Compound, System, Theory, Remark, ΔE_mix vs. isostructural 2D HfS2 and 2D HfSe2 [meV atom⁻¹]
ordered HfSe1.5S0.5, two-dimensional (2D) nanosheet, vdW-DF-cx, doubtful: it includes the strain energy of another functional's geometry, 1.357